Simulation summary

crystal & space group & system & method & remark & result \\
\hline
NiGa & Pm-3m & cleavage on the (111) plane, with a stepped cut in a cell of 4.07 × 7.05 Å & r²SCAN & not checked against measurements & work of cleavage into two relaxed surfaces with the energetically most favourable structure found at the r2SCAN level 2.89 J/m2 \\
aqueous-phase H$_{3}$O⁺-promoted hydrolysis of the Si–O linkage in a Si(OH)$_{3}$-OSi(NH$_{2}$)$_{3}$ cluster representing silicon oxynitride & - & 1 M etchant, 3 more waters treated explicitly, associative channel & LC-ωPBE-D3(BJ)/SMD//B3LYP-D4 & this method missed its lab check; the change with temperature is unreliable & log10(k$_{Eyring}$/s⁻¹) per bond at 80 °C with 1 mol/L etchant -1.6; log10(k$_{Eyring}$/s⁻¹) per bond at 160 °C with 1 mol/L etchant 0.7 \\